Calculated properties

compound & space group & system & theory & result \\
\hline
GeO$_8$Ti$_3$ & C2/m, monoclinic & neutral V$_{Ge}$ center, 48-atom supercell, referenced to the pure elements & SevenNet-l3i5 (machine-learned potential) & defect formation energy 9.22 eV \\
HgTe$_2$Zn(11$\bar{2}$0) & P3m1, trigonal & 8.9 Å thick film & HSE06 & calculated smallest direct gap 2.043 eV \\